DFT results

Within r2SCAN, the (1 0 1) surface plane of Li2CN2 (space group #139) is found to have an E_surf of 0.4 J/m2. The (1 0 0) surface plane of PF3 (space group #62) was studied in r2SCAN+rVV10, where its E_surf equals 0.1 J/m2. The (3 1 -1) surface plane of indium tungsten oxide (InWO4) (space group #12) was studied in r2SCAN+U (remark: perhaps lowered by a distortion), where its E_surf equals 0.8 J/m2. The (101) surface of Li2Cd3GeTe4S2 (space group P1) was studied in r2SCAN, where its E_surf equals 0.3 J/m2. Within r2SCAN, the (213) surface of CaCo2Zn2 (space group I4/mmm) is found to have an E_surf of 1.0 J/m2. Within r2SCAN+rVV10, the (0001) surface of Pt4SnS6 (space group R-3m) is found to have an E_surf of 0.3 J/m2. Within r2SCAN, the (1 1 0) surface plane of zinc hafnium nitride (ZnHfN2) (space group #33) (remark: may be polar) is found to have an E_surf of 1.8 J/m2. Within r2SCAN+rVV10, the (1 0 0) surface plane of cadmium tin oxide (CdSn2O5) (space group #15) is found to have an E_surf of 1.3 J/m2. Within r2SCAN, the (102) surface of Cu5HgSn2Te4Se4 (space group P-42m) is found to have an E_surf of 0.4 J/m2. Within r2SCAN+rVV10, the (1 0 0) surface plane of zinc rhodium selenide (ZnRh2Se4) (space group #227) is found to have an E_surf of 1.0 J/m2. The (1 0 0) surface plane of copper magnesium tantalum oxide (Cu3Mg2TaO6) (space group #12) was studied in r2SCAN, where its E_surf equals 0.9 J/m2. The (20-21) surface plane of intermetallic YCuZn4 (space group #187) was studied in PBEsol, where its E_surf equals 1.5 J/m2. Within r2SCAN, the (1 1 0) surface plane of copper aluminum telluride (CuAlTe2) (space group #122) is found to have an E_surf of 0.4 J/m2. The (0001) surface plane of intermetallic LiGa2 (space group #194) (differently terminated) was studied in r2SCAN, where its E_surf equals 0.6 J/m2. The (131) surface of BaAg8 (space group Cmmm) was studied in r2SCAN, where its E_surf equals 0.7 J/m2. Within r2SCAN+rVV10, the (1 1 -1) surface plane of Dy9S8F11 (space group #12) is found to have an E_surf of 1.1 J/m2. The (1 1 0) surface plane of cesium tin oxide (Cs4SnO4) (space group #15) was studied in r2SCAN, where its E_surf equals 0.3 J/m2. Within r2SCAN+rVV10, the (01-12) surface plane of sodium copper fluoride (NaCuF2) (space group #166) is found to have an E_surf of 0.3 J/m2. Within r2SCAN, the (2 1 0) surface plane of ordered Hg0.125Zn0.875Te (space group #216) (remark: perhaps lowered by a distortion) is found to have an E_surf of 0.4 J/m2. The (1 0 0) surface plane of anatase TiO2 (space group #141) was studied in r2SCAN, where its E_surf equals 0.8 J/m2. Experimentally, TiO2 (anatase, I41/amd) has a mean surface energy of 0.74 J/m² (anhydrous surface). Within r2SCAN, the (01-12) surface of Al3CrO6 (space group R3) is found to have an E_surf of 1.8 J/m2. Within PBEsol, the (01-14) surface plane of Ti4TaB4N3 (space group #164) is found to have an E_surf of 2.0 J/m2. The (100) surface of LiAgGa2S4 (space group I-4) was studied in r2SCAN+rVV10, where its E_surf equals 0.8 J/m2. The (4 0 -1) surface plane of intermetallic Li3NiIr5Zn (space group #8) (NSP calculation) was studied in PBEsol, where its E_surf equals 1.8 J/m2. The (102) surface of ScNiC2 (space group Amm2) (no spin) was studied in PBEsol, where its E_surf equals 1.8 J/m2. Within PBEsol, the (3 3 1) surface plane of intermetallic RhPdAl2 (space group #225) is found to have an E_surf of 1.7 J/m2. The (21-30) surface of LiBa6ScTe4S6 (space group P-3) was studied in r2SCAN+rVV10, where its E_surf equals 0.5 J/m2. The (01-18) surface plane of ZnBeTeSe (space group #160) was studied in r2SCAN+rVV10, where its E_surf equals 0.6 J/m2. The (31-1) surface of Zr2V2C3 (space group C2/m) was studied in r2SCAN, where its E_surf equals 2.0 J/m2. Within r2SCAN, the (1 0 0) surface plane of CdZnGe2AsP3 (space group #1) is found to have an E_surf of 0.8 J/m2. Within r2SCAN+U, the (210) surface of KTaSb2O6 (space group Pa-3) is found to have an E_surf of 0.8 J/m2. Within r2SCAN, the (1 3 1) surface plane of intermetallic GdMnNi2Cu2 (space group #65) is found to have an E_surf of 1.7 J/m2.